Computed values

Ba2FeTaO6 in P4/mmm, +2.4% uniaxial strain along [100] by PBE (remark: not the ground state) -> c lattice constant 8.447 angstrom, theoretical density 7.192 g/cm^3, average nearest-neighbour interatomic distance 2.165 angstrom, min. Ba–1NN distance 2.784 angstrom, distance from barium to the furthest atom in its first coordination sphere 3.089 angstrom, average lateral strain -0.727 %
ordered Cu₂Sb₀.₅As₀.₅ in P4mm, tetragonal, uniaxial strain ε = +1% along [100] by PBEsol -> c lattice constant 5.927 angstrom, theoretical density 8.386 g/cm^3, average nearest-neighbour interatomic distance 2.503 angstrom, min. As–1NN distance 2.520 angstrom, distance from arsenic to the furthest atom in its first coordination sphere 2.746 angstrom, average lateral strain -0.297 %
AlNbO₆Sr₂ in P4/mmm, tetragonal, (100) plane strained biaxially by -3% by r²SCAN -> c lattice constant 7.558 angstrom, theoretical density 5.630 g/cm^3, average nearest-neighbour interatomic distance 2.036 angstrom, min. O–1NN distance 1.862 angstrom, distance from oxygen to the furthest atom in its first coordination sphere 2.002 angstrom, perpendicular strain ε⊥ along the (100) normal 1.856 %
Zr4NbN5 in I4/mmm by PBEsol (remark: doubtful) -> c lattice constant 22.61 angstrom
Al₂O₆ScY in P-3m1, trigonal, (10-10) plane strained biaxially by -0.5% by PBE -> c lattice constant 11.51 angstrom, theoretical density 4.192 g/cm^3, average nearest-neighbour interatomic distance 1.931 angstrom, min. Al–1NN distance 1.838 angstrom, distance from aluminum to the furthest atom in its first coordination sphere 1.945 angstrom, perpendicular strain ε⊥ along the (10-10) normal 0.488 %
SSn in R3m, rhombohedral by rev-vdW-DF2 (remark: doubtful) -> c lattice constant 10.07 angstrom
ordered In₀.₇₅Al₀.₂₅N in R3m, rhombohedral, (10-10) plane strained biaxially by -2% by PBEsol -> c lattice constant 33.09 angstrom, theoretical density 6.385 g/cm^3, average nearest-neighbour interatomic distance 2.035 angstrom, min. N–1NN distance 1.849 angstrom, distance from nitrogen to the furthest atom in its first coordination sphere 2.160 angstrom, perpendicular strain ε⊥ along the (10-10) normal 1.844 %
CdPbTe₂ in R-3m, rhombohedral, (11-20) plane strained biaxially by +1% by PBEsol -> c lattice constant 21.65 angstrom, theoretical density 7.913 g/cm^3, average nearest-neighbour interatomic distance 3.055 angstrom, min. Te–1NN distance 3.004 angstrom, distance from tellurium to the furthest atom in its first coordination sphere 3.222 angstrom, perpendicular strain ε⊥ along the (11-20) normal -0.957 %
ordered Sr₂AlTa₀.₅Nb₀.₅O₆ in I4/mmm, tetragonal by PBE (remark: doubtful) -> c lattice constant 15.75 angstrom
In2GaAlO6 in R3, +4.5% biaxial strain in the (10-10) plane by PBEsol -> c lattice constant 14.37 angstrom, theoretical density 6.122 g/cm^3, average nearest-neighbour interatomic distance 1.989 angstrom, min. Al–1NN distance 1.911 angstrom, distance from aluminum to the furthest atom in its first coordination sphere 2.064 angstrom, perpendicular strain ε⊥ along the (10-10) normal -3.458 %
MnCoAsCl in P3m1, at 4 GPa by PBEsol (remark: doubtful) -> c lattice constant 5.953 angstrom
Ag2PdPbO4 in I-4m2 by PBEsol (remark: doubtful) -> c lattice constant 10.40 angstrom